Calculated properties

[r²SCAN+D3(BJ)] monoclinic BiS6Sb3 (#8): D_calc = 4.982 g/cm^3, average nearest-neighbour interatomic distance = 2.513 Å, a = 14.43 Å, b-axis length = 3.821 Å, cell length c = 9.338 Å, conventional unit cell angle β = 96.83 deg
[GGA-PBEsol] tetragonal Al3La2O12ScY2 (#81): D_calc = 5.862 g/cm^3, average nearest-neighbour interatomic distance = 1.992 Å, a = 5.346 Å, cell length c = 7.668 Å, avg. distance from Al to its 6 NNs = 1.905 Å, avg. distance from Sc to its 6 NNs = 2.030 Å
[GGA-PBEsol] monoclinic Au3CdP6 (#5): D_calc = 7.713 g/cm^3, average nearest-neighbour interatomic distance = 2.287 Å, a = 5.972 Å, b-axis length = 14.61 Å, cell length c = 4.730 Å, conventional unit cell angle β = 112.0 deg
[GGA-PBE] monoclinic Ba2Ca2Li3MgZn4 (#6): D_calc = 3.562 g/cm^3, average nearest-neighbour interatomic distance = 3.032 Å, a = 6.056 Å, b-axis length = 9.561 Å, cell length c = 6.092 Å, conventional unit cell angle β = 119.1 deg
[GGA-PBEsol] Na5InSe2S2 (P21): D_calc = 3.065 g/cm^3, average nearest-neighbour interatomic distance = 2.662 Å, a = 6.813 Å, b-axis length = 9.101 Å, cell length c = 7.897 Å, conventional unit cell angle β = 90.12 deg
[GGA-PBEsol] monoclinic Ga3In2N8Y3 (#8): D_calc = 6.957 g/cm^3, average nearest-neighbour interatomic distance = 2.191 Å, a = 21.21 Å, b-axis length = 3.248 Å, cell length c = 5.703 Å, conventional unit cell angle β = 96.46 deg
[GGA-PBEsol] tetragonal AuPt (#123): D_calc = 20.20 g/cm^3, average nearest-neighbour interatomic distance = 2.817 Å, avg. distance from Pt to its 12 NNs = 2.835 Å, avg. distance from Au to its 12 NNs = 2.835 Å
[GGA-PBE] monoclinic AlAs2GaIn4P4 (#8): D_calc = 4.518 g/cm^3, average nearest-neighbour interatomic distance = 2.483 Å, a = 18.12 Å, b-axis length = 4.155 Å, cell length c = 8.321 Å, conventional unit cell angle β = 103.2 deg
[GGA-PBEsol] monoclinic LaNbO8TaY (#5): D_calc = 6.809 g/cm^3, average nearest-neighbour interatomic distance = 1.972 Å, a = 7.070 Å, b-axis length = 11.14 Å, cell length c = 5.089 Å, conventional unit cell angle β = 130.0 deg
[LDA] MgCd4ZnSeS5 (Pm): D_calc = 4.634 g/cm^3, average nearest-neighbour interatomic distance = 2.424 Å, a = 6.981 Å, b-axis length = 4.025 Å, cell length c = 9.930 Å, conventional unit cell angle β = 90.09 deg
[GGA-PBE] cubic LuN4Y3 (#221): D_calc = 7.176 g/cm^3, average nearest-neighbour interatomic distance = 2.433 Å, a = 4.865 Å, avg. distance from Y to its 6 NNs = 2.433 Å, avg. distance from Lu to its 6 NNs = 2.433 Å
[GGA-PBE] rhombohedral Al3Ga4InN8 (#166): D_calc = 6.260 g/cm^3, average nearest-neighbour interatomic distance = 2.106 Å, a = 6.042 Å, cell length c = 14.77 Å, avg. distance from In to its 6 NNs = 2.202 Å, avg. distance from Al to its 6 NNs = 2.101 Å